Si(100)-(2×1), with one H on each dimer atom, etch step (*Si)SiCl3 + Cl(g) → *Si• + SiCl4(g) (Cl• breaking the last Si-Si back bond; once the site has reacted with 2 HCl), 1.18 nm² cell; r²SCAN+rVV10 (remark: not checked against measurements; without the halogen atom's spin-orbit coupling); reaction energy ΔE = E(separated products) − E(separated reactants) -2.29 eV
the reaction TaNBr4* + H* → TaNBr3* + HBr* on N-terminated ε-TaN(10-11); optB88-vdW//rev-vdW-DF2 (remark: this method puts whole depositions too far uphill); ΔEr (each adsorbed species calculated separately) 1.42 eV